Calculated properties

We ran SevenNet-0 (machine-learned potential) on La1 Nb1 O6 Sr2 (P4/mmm) and found that its formation energy per atom is -2.7 eV/atom. We ran DFT-LDA on Nb1 P2 Ta1 (Pmm2) and found that its formation energy per atom is -1.1 eV/atom. We ran DFT-LDA on Mg2 O6 Si1 Sn1 (R3) (remark: doubtful: it includes the strain energy of another functional's geometry) and found that its formation energy per atom is -2.7 eV/atom. We ran SevenNet-l3i5 (machine-learned potential) on Co1 Mn1 Ni1 Si1 (F-43m) and found that its formation energy per atom is -0.4 eV/atom. When Nb1 Se4 Sn1 (P-3m1) is calculated with PBE+D3(BJ), the formation energy per atom is -0.5 eV/atom. We ran DFT (PBE) on Li2CaI4 (P-42m) and found that its formation energy per atom is -1.5 eV/atom. When Cu1 Pt1 Ta2 (P4/mmm) is calculated with DFT (PBE), the formation energy per atom is -0.1 eV/atom. When Ag4 P1 Sb1 Sr1 (R3m) is calculated with DFT (PBE) (remark: doubtful: it includes the strain energy of another functional's geometry), the formation energy per atom is -0.3 eV/atom. We ran DFT (PBEsol) on F2 In2 Mg3 O5 (I4/mmm) and found that its formation energy per atom is -2.0 eV/atom. When Cd2AsCl (R3m) is calculated with DFT-LDA, the formation energy per atom is -0.3 eV/atom. When F4 Ge3 P4 Zn3 (Imm2) is calculated with DFT (PBE), the formation energy per atom is -0.7 eV/atom. We ran r2SCAN+rVV10 on Ti4Hf2CN (P-3m1) (remark: doubtful: it includes the strain energy of another functional's geometry) and found that its formation energy per atom is -0.8 eV/atom. When Ge2 In1 Sc1 Te5 (P3m1) is calculated with rev-vdW-DF2, the formation energy per atom is -0.4 eV/atom. When C1 Si1 Ti1 W1 (R3m) is calculated with AM05 (remark: doubtful: it includes the strain energy of another functional's geometry), the formation energy per atom is -0.4 eV/atom. We ran DFT (PBE) on Br1 In1 (Pm-3m) and found that its formation energy per atom is -0.7 eV/atom. When Br1 In1 (Cmcm) is measured, the formation enthalpy is -175.3 kJ/mol, or -0.9084 eV/atom (298 K). We ran PET-MAD-S 1.6 (machine-learned potential) on Pb1 Se3 Si1 (R3m) (remark: doubtful: it includes the strain energy of another functional's geometry) and found that its formation energy per atom is -0.3 eV/atom.